[DFT-r2SCAN] amorphous In-Ga-Zn-O (In:Ga:Zn = 2:1:3), In atom (with a share of the trapped electrons; neighbours O at 2.07, 2.21, 2.34 and 2.47 Å; nearest metal In at 2.72 Å; 2.84 Å from the defect) at interstitial H (charge -1; as a hydroxyl; nearest metals Ga at 2.3 Å, Zn at 2.6 Å, Ga at 2.6 Å, In at 2.8 Å and In at 2.8 Å) (remark: such values missed their lab check, which had only other elements; a learned potential made the glass; metals trap two of the electrons, and in HSE06 such forms are almost never as stable as charge +1; includes a lasting rearrangement of the glass; the sign means little, as η is near 1): quadrupole coupling C_Q of ¹¹⁵In = -323 MHz, field-gradient asymmetry η = 0.94
[LC-ωPBE-D3(BJ)/SMD//B3LYP-D4] cleavage of the Hf–O bond by aqueous HF2⁻ in the Hf(OH)3-OHf(OH)3 cluster model of HfO2, plus 4 explicit H2O, etchant conc. 1 M, route beginning with attachment of the incoming group to the metal (remark: this method missed its lab check; the change with temperature is unreliable; the metal has fewer neighbors than in many solids, so may react far more easily than its film; the metal may hold too few waters; ωB97M-V's barriers on metals are below measured ones; forms with a further bridge, which can be much lower, were left out): log10 of the Eyring rate per bond in s⁻¹ (80 °C, 1 mol/L of etchant) = 4.1
[ωB97M-V//r²SCAN+rVV10] AlN(0001) with adsorbed H, neutral Sc atom on Al's site, θ_H = 0.75 ML, cell area 1.00 nm² (remark: r2SCAN+rVV10 missed its lab check; includes a rearrangement of the surface): segregation energy from the fifth atomic layer to the top atomic layer (a covered site) (negative if favourable) = -1.18 eV, segregation energy from the fifth atomic layer to the top atomic layer (a threefold site) (negative if favourable) = -1.14 eV, segregation energy from the fifth atomic layer to the third atomic layer (negative if favourable) = 0.09 eV
[RPBE on r²SCAN+rVV10 geometries] Mo adatom on a free-standing 1T-SnS2 monolayer containing a single top-layer S vacancy (remark: the same calculation in r2SCAN+rVV10 missed its lab check; may not be converged): energy relative to an adatom on the pristine sheet (at the transition state for passing through) = 0.62 eV
[rev-vdW-DF2] CH3C(ads) on RuAl(110), mixed Al–Ru termination, 1.01 nm² of surface per periodic cell (remark: not checked against measurements; a forced packing, past saturation; lies above a mixture of thinner and denser layers in rev-vdW-DF2): mean formation energy per adsorbate (10.9 per nm², against CH4(g) and H2(g)) = 2.18 eV
[DFT-r2SCAN] amorphous In-Ga-Zn-O (In:Ga:Zn = 2:3:1), O atom (bonded to 3 In; 3.91 Å from the defect) at an O vacancy with one H 2.9 Å away (charge -1; as H on metal; the missing O was bonded to 2 In and 2 Ga; the metals nearest to the vacant site are Zn at 0.9 Å, In at 2.2 Å, In at 2.4 Å, Ga at 2.6 Å and Zn at 3.4 Å) (remark: such values missed their lab check; a learned potential made the glass; metals trap two of the electrons, and in HSE06 such forms are almost never as stable as charge +1): quadrupole coupling C_Q of ¹⁷O = 4.56 MHz, field-gradient asymmetry η = 0.54
[PBEsol ΔSCF on r²SCAN+rVV10 geometries] bare (0001)-oriented ruthenium surface, surface Ru atom (bonded to 9 Ru, and to C and Mo of the adsorbate; level with the adsorbate-free surface's top heavy atom) beside intact adsorbed Mo(C6H6)2, surface coverage 0.99 nm⁻² (remark: its lab check passed, but had no case like this; partly dissociated, with a bond stretched by over 18%; at best metastable, as a reacted form is lower): core-level Ru 3d5/2 binding energy (from the Fermi level, calibrated to one measured line) = 279.67 eV, core-level Ru 3d5/2 binding-energy shift (relative to the substrate's own line) = -0.33 eV
[optB88-vdW//rev-vdW-DF2] the reaction Si3H8* → SiH3SiH2SiH2* + H* on Co/Si-terminated CoSi(100) precovered with 0.6 iPr-dad per nm², 1.56 nm² cell, iPr-dad: 1,4-diisopropyl-1,4-diazabutadiene (remark: the same calculation in rev-vdW-DF2 missed its lab check on clean surfaces' barriers): energy of the transition state relative to the gas-phase reactant = -2.97 eV
[r²SCAN on HSE06 geometries] alpha-alumina [R-3c, No. 167], oxygen-germanium pair (O_i–Ge_Al), charge 0, spin 1/2, about C1 symmetry, nucleus: Al with 7 O at 1.85 to 2.15 Å, 1.87 Å from the atom with the most spin (remark: this charge is never the stable one; the isotropic part lacks core polarization): isotropic ²⁷Al hyperfine coupling a = -25.2 MHz, axial ²⁷Al hyperfine coupling b (A∥ = a + 2b) = 0.86 MHz
[LC-ωPBE-D3(BJ)/SMD//B3LYP-D4] the aqueous oxidation of the In-P bond of In(OH)2(H2O)-PH2 (a cluster model of InP) by H2O2, no further explicit waters, etchant at 1 mol/L, multistep oxidation (remark: this method missed its lab check; includes the metal's uptake of water; the metal may hold too few waters): Gibbs energy of the reactant complex relative to the separated reactants (25 °C) = 9.1 kJ/mol, Gibbs energy of the first transition state relative to the separated reactants (2 H transfers, 25 °C) = 95.7 kJ/mol, Gibbs energy of the first intermediate relative to the separated reactants (with the bond whole and no new group other than water on the metal, 25 °C) = 34.4 kJ/mol, Gibbs energy of the second transition state relative to the separated reactants (In-O forms and H transfer, 25 °C) = 70.1 kJ/mol, Gibbs energy of the second intermediate relative to the separated reactants (with the bond whole and a new group other than water on the metal, 25 °C) = 35.9 kJ/mol, Gibbs energy of the third transition state relative to the separated reactants (P-O forms, In-P breaks, O-O breaks and H transfer, 25 °C) = 144.1 kJ/mol
[HSE06 on r²SCAN geometries] amorphous In-Ga-Zn-O (In:Ga:Zn = 4:1:1), H atom (neighbours Ga at 1.72 Å (which has 2 O), In at 2.07 Å (5 O), In at 2.34 Å (5 O); nearest O at 2.58 and 2.86 Å) at an O vacancy holding one H (charge 0; as H on metal; the missing O was bonded to 3 In; nearest metals Ga at 2.0 Å, In at 2.3 Å, In at 2.3 Å, In at 2.6 Å and In at 3.7 Å) (remark: not checked against measurements; a learned potential made the glass; the structure isn't a minimum in HSE06; it may ionize in a larger cell; this form is never the stable one in HSE06): isotropic ¹H hyperfine coupling = 91 MHz, principal ¹H hyperfine value (smallest in size) = 86.0 MHz, principal ¹H hyperfine value (middle in size) = 87.0 MHz, principal ¹H hyperfine value (largest in size) = 101 MHz
[DFT-r2SCAN] silicon, tellurium-tellurium pair (TeSi–TeSi), minimum-energy configuration at every charge state: relaxation volume (charge +2, Fermi level at the valence band top) = 27.0 Å³, relaxation volume (charge +2, Fermi level at the conduction band bottom) = 21.3 Å³, slope of the formation energy with tensile biaxial strain in the (001) plane (charge +2, Fermi level at the valence band top) = -207 meV/%, slope of the formation energy with tensile strain under uniaxial stress along [110] (charge +2, Fermi level at the valence band top, minimum over orientations) = -121 meV/%, slope of the formation energy with tensile strain under uniaxial stress along [110] (charge +2, Fermi level at the valence band top, maximum over orientations) = -73 meV/%